DFT results

Crystal, Symmetry, Case, Method, Result
V5AlC2, P-6m2, -, r²SCAN, D_calc 5.407 g/cm3; nearest-neighbor distance averaged over all atoms 2.191 Å; lattice constant a 2.850 Å; cell length c 13.35 Å; average distance from the V site to its first coordination shell 2.407 Å
Sr3PbO4, Pm-3m, using the Sr3CaO4 cell parameters, HSE, calculated minimum direct energy gap 2.044 eV
K2MnFCl4, P4/mmm, -, LDA, density of electronic states g(E) within roughly 0.2 eV on either side of the Fermi level 0.273 states/eV per atom; spin polarization P close to the Fermi level 100 %; maximum spin magnetic moment on a single atom 3.317 μB
Cd6Cu, R-3, -, HSE, ΔH_f 0.04 eV atom⁻¹